At the DFT (r2SCAN) level, interstitial O atom in the vicinity of the a-Al2O3/a-InGa3Zn2O8 interface (1.2 Å into the amorphous Al2O3 from interface 2, bonded to 1 Ga + 1 O + 1 Zn at charge +2, bonded to 2 Al + 1 Zn at charge -2) (remark: one site in one model; not converged with the cell's size; its depth differs with its charge; the same calculation in HSE06 missed its lab check) shows a defect effective U parameter centered on charge state 0 of 1.76 eV.
At the HISS level, N on O's site in amorphous In-Ga-Zn oxide (In:Ga:Zn = 3:1:2) (at an O site originally bonded to Ga at 1.95 Å, In at 2.08 Å, In at 2.19 Å, In at 2.27 Å) (remark: a learned potential made the glass; not checked against measurements, and a related check on crystals missed; a single hole may be bound too weakly; one site in one model) shows a U_eff of -0.75 eV.
According to HSE06 (relaxed in HSE06), interstitial O2 in amorphous In-Zn-O (In:Zn = 1:3) (site by a void, relaxed structure for q = 0: triplet O2, r(O–Zn) = 2.47 Å at one end, no O–metal bond at the other) (remark: a learned potential made the glass; not checked against measurements, and a related check on crystals missed; one site in one model; includes a lasting rearrangement of the glass) has a U_eff of 0.29 eV.
At the hybrid DFT (HSE06) level, the N dopant at the O site of amorphous In-Zn-O with cation ratio In:Zn = 2:1 (mean over 3 sites with 3 In around the replaced O) (remark: a learned potential made the glass; not checked against measurements, and a related check on crystals missed; a single hole may be bound too weakly) shows a U_eff of 0.10 eV.
According to DFT (r2SCAN), low-density amorphous InGaZnO4 (mass density 5.24 g/cm³) containing an O_i defect (peroxide site, bond lengths at q = 0: O(1)–Ga 1.89 Å, O(1)–Zn 2.11 Å, O(2)–Ga 1.93 Å, O(2)–Zn 2.18 Å) (remark: a learned potential made the glass; not checked against measurements, and a related check on crystals missed; a single hole may be bound too weakly; one site in one model; a lower form of another sort isn't counted; the holes would rather be in the valence band) has a U_eff of -1.06 eV.
According to DFT (r2SCAN), a Si dangling bond (backed by two Si and one O) near the interface of SiO2 on Si(001) under 1.5% biaxial compression (0.8 Å on the silicon side of interface no. 2) (remark: one site in one model; the same calculation in HSE06 failed its lab check) has a defect effective U parameter centered on charge state 0 of 0.77 eV.
At the HISS level, a near-interface O vacancy in SiO2/4H-SiC(1-100) (interface 2, depth 1.2 Å into a-SiO2, 2 silicon neighbors) (remark: one site in one model; the same calculation in HSE06 missed its lab check) shows a defect effective U parameter centered on charge state +1 of -0.17 eV.
According to hybrid DFT (HSE06), a Si dangling bond (backed by three Si, a centre of the Pb family) near the interface of SiO2 on Si0.75Ge0.25(110) strained to Si (1.0 Å into the Si0.75Ge0.25 from interface 1) (remark: one site in one model; this method failed its lab check on Si and SiC) has a defect effective U parameter centered on charge state 0 of 0.80 eV.
At the TASK level, O vacancy close to the Si(001)/Si4O5N2 interface (interface 1, depth 4.3 Å into a-Si4O5N2, 2 silicon neighbors) (remark: one site in one model; the same calculation in HSE06 missed its lab check) shows a defect effective U parameter centered on charge state +1 of -2.12 eV.
According to TASK, V_O near the orthorhombic Hf0.5Zr0.5O2(100)/amorphous Al2O3 interface (z = 0.0 Å into a-Al2O3 (z = 0 at interface 1), bonding neighbors: 2 Al, 1 Hf, 1 Zr) (remark: one site in one model; the same calculation in HSE06 missed its lab check) has a defect effective U parameter centered on charge state 0 of 0.81 eV and a defect effective U parameter centered on charge state -1 of 0.29 eV.
According to HISS, H interstitial near the m-HfO2(001)/a-SiO2 interface (0.6 Å into the monoclinic HfO2 from interface 2, bonded to 1 O at charge +2, bonded to 1 Hf + 1 Si at charge -1) (remark: one site in one model; a lower state of another sort isn't counted; the H stays a proton, with its electrons on the stack's own atoms; its depth differs with its charge; the same calculation in HSE06 missed its lab check) has a defect effective U parameter centered on charge state +1 of 5.67 eV and a defect effective U parameter centered on charge state 0 of -1.90 eV.
According to hybrid DFT (HSE06), Ga-on-Hf substitutional defect near the amorphous HfO2/amorphous InGaZn4O7 heterointerface (interface 1, depth 0.7 Å into a-HfO2, 5 oxygen neighbors) (remark: one site in one model; this method missed its lab check) has a defect effective U parameter centered on charge state 0 of -0.43 eV.
According to DFT (r2SCAN), a silicon vacancy close to the Si(001)/Si3N4 interface (d = 3.8 Å into Si from interface 2, 4 bonded Si neighbours) (remark: one site in one model; includes a wider rearrangement of the stack; the same calculation in HSE06 missed its lab check) has a defect effective U parameter centered on charge state -1 of 0.55 eV.
At the hybrid DFT (HSE06) level, interstitial H near the Al2O3/GaN(0001) interface (5.1 Å from interface 2 toward the GaN bulk, N-polar GaN(000-1) in contact with Al2O3, +1 charge state bonded to 1 N, -1 charge state bonded to 3 Ga) (remark: one site in one model; this method missed its lab check) shows a defect effective U parameter centered on charge state 0 of -2.00 eV.
At the DD-PBE0 level, the N dopant at the O site of amorphous In-Zn-O with cation ratio In:Zn = 1:1 (where the host O had one 1.95 Å bond to Zn and two bonds to In of 2.05 and 2.11 Å) (remark: a learned potential made the glass; not checked against measurements, and a related check on crystals missed; a single hole may be bound too weakly; one site in one model) shows a U_eff of -0.57 eV.
According to HSE06 (relaxed in HSE06), the N_O defect in a-In-Ga-Zn-O with a cation ratio of In:Ga:Zn = 4:1:1 (O site, originally CN = 3 with r(O–In) = 2.07, 2.10, 2.23 Å) (remark: a learned potential made the glass; not checked against measurements, and a related check on crystals missed; one site in one model) has a U_eff of -0.52 eV.
According to hybrid DFT (HSE06), interstitial O in amorphous In-Ga-Zn-O with an In:Ga:Zn atomic ratio of 1:4:1 (site where it relaxes to a peroxide ion in the 0 charge state, with one O coordinated to In at 2.19 and 2.19 Å and the other to Ga at 1.87 Å and In at 2.27 Å) (remark: a learned potential made the glass; not checked against measurements, and a related check on crystals missed; a single hole may be bound too weakly; one site in one model; includes a lasting rearrangement of the glass; a lower form of another sort isn't counted) has a U_eff of -0.83 eV.
At the hybrid DFT (HSE06) level, a peroxide-type STH defect (q = +2) in a-InGaZnO (In/Ga/Zn = 2/3/1) (on atoms within a few Å of an O site at the VBM, initially bonded to Ga (1.90 Å), Zn (1.96 Å) and In (2.09 Å)) (remark: a learned potential made the glass; not checked against measurements, and a related check on crystals missed; a single hole may be bound too weakly; one site in one model) shows a U_eff of -0.50 eV.
At the DFT (r2SCAN) level, nitrogen vacancy near the a-Al2O3/a-Si3N4 interface (d = 0.2 Å from interface 2 into a-Si3N4, first shell 2 Al / 2 Si) (remark: one site in one model; the defect moves or rebonds away from this site; includes a wider rearrangement of the stack; the same calculation in HSE06 missed its lab check) shows a defect effective U parameter centered on charge state +1 of 0.75 eV.
At the DD-PBE0 level, N on O's site in amorphous In-Zn oxide (In:Zn = 5:1) (at an O site originally bonded to In at 2.09 Å, In at 2.10 Å, In at 2.16 Å) (remark: a learned potential made the glass; not checked against measurements, and a related check on crystals missed; a single hole may be bound too weakly; one site in one model; may include the glass's own relaxation) shows a U_eff of -1.04 eV.
At the TASK level, interstitial H atom in the vicinity of the a-Al2O3/a-SiO2 interface (host a-SiO2, depth from interface 2: 1.5 Å, bonded neighbors: 1 O at q = +1, 1 Al at q = -1) (remark: one site in one model; the H stays a proton, with its electrons on the stack's own atoms; the same calculation in HSE06 missed its lab check) shows a defect effective U parameter centered on charge state 0 of -3.37 eV.
At the DFT (r2SCAN) level, an N vacancy near the interface of Si3N4 on the polar faces of Al0.25Ga0.75N (4.0 Å into the amorphous Si3N4 from interface 2, the N face, (000-1), of Al0.25Ga0.75N against Si3N4, at a site bonded to 3 Si) (remark: one site in one model; the same calculation in HSE06 missed its lab check) shows a defect effective U parameter centered on charge state +1 of 2.32 eV.
According to DFT (r2SCAN), interstitial O in amorphous In-Ga-Zn-O with an In:Ga:Zn atomic ratio of 3:1:1 (peroxide site, bond lengths at q = 0: O(1)–Ga 1.97 Å, O(1)–In 2.19 Å, O(2)–Zn 2.01 Å, O(2)–In 2.20 Å) (remark: a learned potential made the glass; not checked against measurements, and a related check on crystals missed; a single hole may be bound too weakly; one site in one model; a lower form of another sort isn't counted) has a U_eff of -1.00 eV.
At the DD-PBE0 level, the N dopant at the O site of amorphous In-Zn-O with cation ratio In:Zn = 1:2 (at an O site originally bonded to Zn at 1.93 Å, Zn at 2.07 Å, Zn at 2.07 Å, Zn at 2.15 Å, Zn at 2.16 Å) (remark: a learned potential made the glass; not checked against measurements, and a related check on crystals missed; a single hole may be bound too weakly; one site in one model) shows a U_eff of -0.36 eV.
At the DFT (r2SCAN) level, a substitutional nitrogen impurity (N_O) in amorphous Ga2O3 (O site, originally CN = 3 with r(O–Ga) = 1.86, 1.86, 1.91 Å) (remark: a learned potential made the glass; not checked against measurements, and a related check on crystals missed; a single hole may be bound too weakly; one site in one model; includes a lasting rearrangement of the glass) shows a U_eff of -1.02 eV.
According to TASK, interstitial hydrogen close to the interface between pseudomorphic Al0.25Ga0.75As and GaAs(001) (5.6 Å into the Al0.25Ga0.75As from interface 1, bonded to 1 As + 1 Ga at charge +1, bonded to 1 Al at charge -1) (remark: one site in one model; the same calculation in HSE06 missed its lab check) has a defect effective U parameter centered on charge state 0 of -1.04 eV.
According to TASK, interstitial H near the interface of amorphous Al2O3 on amorphous InGaZn4O7 (3.9 Å into the amorphous InGaZn4O7 from interface 2, bonded to 1 O at charge +1, bonded to 1 In + 1 Zn at charge -1) (remark: one site in one model; includes a wider rearrangement of the stack; its depth differs with its charge; the same calculation in HSE06 missed its lab check) has a defect effective U parameter centered on charge state 0 of -3.21 eV.
According to hybrid DFT (HSE06), interstitial O in amorphous Ga-Zn oxide (Ga:Zn = 2:1) (at a site where it rests at charge 0 as a peroxide ion, with O bonded to Ga at 1.89 Å, Ga at 2.00 Å, Zn at 2.45 Å, and O bonded to Zn at 1.97 Å, Ga at 2.07 Å) (remark: a learned potential made the glass; not checked against measurements, and a related check on crystals missed; a single hole may be bound too weakly; one site in one model) has a U_eff of -0.97 eV.
At the DFT (r2SCAN) level, N on O's site in amorphous Ga-Zn oxide (Ga:Zn = 5:1) (at an O site originally bonded to Ga at 1.81 Å, Ga at 1.87 Å, Ga at 1.96 Å) (remark: a learned potential made the glass; not checked against measurements, and a related check on crystals missed; a single hole may be bound too weakly; one site in one model) shows a U_eff of 0.13 eV.
According to DFT (r2SCAN), a-In-Ga-O (In:Ga = 3:1) containing an O_i defect (at a site where it relaxes in charge state 0 to a peroxide ion, with O–In bonds of 2.23 and 2.24 Å on one O and 2.07 and 2.17 Å on the other) (remark: a learned potential made the glass; not checked against measurements, and a related check on crystals missed; a single hole may be bound too weakly; one site in one model) has a U_eff of -0.74 eV.
At the hybrid DFT (HSE06) level, the N_O defect in a-In-Ga-Zn-O with a cation ratio of In:Ga:Zn = 2:1:3 (site-averaged) (remark: a learned potential made the glass; not checked against measurements, and a related check on crystals missed; a single hole may be bound too weakly) shows a U_eff of -0.07 eV.
At the HSE06 (relaxed in HSE06) level, the N_O defect in a-In-Ga-Zn-O with a cation ratio of In:Ga:Zn = 2:1:2 (where the host O had one 1.98 Å bond to Zn and two bonds to In of 2.08 and 2.09 Å) (remark: a learned potential made the glass; not checked against measurements, and a related check on crystals missed; one site in one model) shows a U_eff of 0.36 eV.